r2SCAN+rVV10 predicts that ruthenium monosulfide (#129) has a computed bandgap in the monolayer limit of 0.00 eV.

HSE06 predicts that Mn$_2$TiSe$_6$ (#12) has a computed bandgap in the monolayer limit of 0.22 eV.